First-principles data

With DFT-r2SCAN, we obtain for Hf2CoPd in No. 12 a mean atomic volume of 17.0 A^3/atom.
Calculations on Ba2TiVS6 in P-3m1 with DFT-r2SCAN yield a theoretical energy band gap of 0.25 eV.
Calculations on the (110) surface of Heusler Co2FeSn in Fm-3m with RPBE yield a N adsorption energy (RPBE) of -0.22 eV.
Calculations on CBTS in No. 152 with HSE06 with spin-orbit coupling where it matters, at 300 K yield a valence-band DOS effective mass m_d* from HSE06 of 1.12 m_e.
With r2SCAN+U, we obtain for Na2MnO3 in No. 12 a maximum on-site magnetic moment of 2.68 μ_B, a net magnetization of 0.00 T and an energy of the lowest non-ferromagnetic order relative to the ferromagnetic state of -10 meV per magnetic atom.
With DFT-r2SCAN, we obtain for Ta4WSi3 in No. 140 a magnetic moment of 0.00 μB per atom.
Calculations on a neutral Se vacancy in CuZn2InSe4 in I-42m (Se-rich) with DFT-r2SCAN yield an E_form of 2.91 eV.
Calculations on Re3Ni in No. 59 with r2SCAN+rVV10 yield a mean atomic volume of 13.5 A^3/atom.
Calculations on Ir4Al3Si in I4/mmm with DFT-r2SCAN yield a mean E_vac for a set of vacancies of 0.72 eV.
Calculations on the (001) CsRu2As2 surface in No. 139 with DFT-r2SCAN yield an E_surf of 0.34 J/m².
Calculations on the (311) gallium antimonide surface with r2SCAN+rVV10 yield an E_surf of 0.76 J/m².
With DFT-r2SCAN, we obtain for Ta4NbV3 in No. 47 a mean atomic volume of 16.6 A^3/atom.